{"compound": "GaAl2PAs2", "space_group": "P3m1, #156", "system": "at p = 3 GPa", "method": "PET-OMAD-S (machine-learned potential)", "volume [Å³/atom]": 21}
{"compound": "HgS (mercury sulfide)", "space_group": "P63mc, #186", "system": "relaxed from P63mc polymorph 1", "method": "MACE-MPA-0 (machine-learned potential)", "formation energy [eV/atom]": -0.1, "experimental value": "HgS (α, P3121): formation enthalpy = -58 kJ/mol"}
{"compound": "CsTlTiF6", "space_group": "P3m1, #156", "system": "-1% uniaxial strain parallel to [11-20]", "method": "GGA-PBE", "remark": "doubtful", "mean electron effective mass [m_e]": 7.29}
{"compound": "FeCoPtNi", "space_group": "Pmmm, #47", "method": "EAM (force field)", "shear modulus (Hill average) [GPa]": 51.76, "Young's modulus (Hill average) [GPa]": 142.1, "Poisson's ratio (Hill average)": 0.372, "longitudinal speed of sound in a polycrystal [km/s]": 4.417, "transverse speed of sound in a polycrystal [km/s]": 1.992, "elastic Debye temperature [K]": 294.4}
{"compound": "Re3Co5", "space_group": "Pmm2, #25", "system": "biaxially strained by +2.4% in the (010) plane", "method": "GGA-PBEsol", "net magnetic moment [μB/atom]": 0.6}
{"compound": "W2Nb3", "space_group": "Fmmm", "system": "+2% biaxial strain in the (001) plane", "method": "MACE-MPA-0 (machine-learned potential)", "volume [Å³/atom]": 18}
{"compound": "TiTaRuAl", "space_group": "P4mm, #99", "method": "PET-OMat-S (machine-learned potential)", "formation energy [eV/atom]": -0.3}
{"compound": "SnSi2O6", "space_group": "C2, #5", "method": "GGA-PBE", "volume [Å³/atom]": 15}
{"compound": "TaSTe", "space_group": "F-43m", "method": "PET-OMat-S (machine-learned potential)", "volume [Å³/atom]": 25}
{"compound": "Hf5C5O2", "space_group": "C2/m, #12", "method": "r²SCAN", "density of states within about 0.4 eV of the Fermi level [states/eV per atom]": 0.124}
{"compound": "WMoO6", "space_group": "Imma, #74", "system": "+3.6% shear, axes [010] and [001]", "method": "PBE0@PBE", "calculated band gap [eV]": 2.4}
{"compound": "Pb3C2Ge", "space_group": "P3m1, #156", "system": "biaxially strained by -0.75% in the (0001) plane", "method": "WC", "calculated band gap [eV]": 0.0}